Computed values

r2SCAN+rVV10 run on (101) surface of α-cristobalite SiO2 with 4.9 Q³ silanols/nm², gain peak (mostly the O-H stretch of hydrogen-bonded OH bonded to Si; the higher in wavenumber of 2 such) in the infrared difference spectrum (after less before, reacting groups only, field normal to the surface, 20 cm-1 line width) of the step O-HfCl3* + glycol → O-HfCl2(OCH2CH2OH)* + HCl (earlier: HfCl4 binds at O-H and loses Cl as HCl), cell area 1.6 nm² (remark: not checked against measurements; the product may have lower forms) finished: integrated absorption intensity A gained per cell, as for one IR line of equal height = 170 km/mol
DD-PBE0 on HSE06 geometries run on monoclinic HfO2 [P21/c], S on O's site next to Zr on Hf's site, charge +1, spin 1/2, on the O site with 3 Hf at a mean 2.08 Å, about C1 symmetry, nucleus: Hf with 6 O at 2.05 to 2.25 Å and 1 S at 2.43 Å, 2.43 Å from the atom with the most spin (remark: this charge is never the stable one; the isotropic part lacks core polarization) finished: Hf-177 isotropic HFCC = 8.71 MHz, ¹⁷⁷Hf anisotropic hyperfine parameter b (A∥ = a + 2b) = 3.16 MHz